Compound, Case, Theory, Remark, Largest hydrogen–tin–oxygen bond angle [°]
gaseous SnH3(OMe)⁻, "doublet, anion of: trihydrido(methoxo)tin", ωB97X-D3(BJ), the ion is at best metastable, 166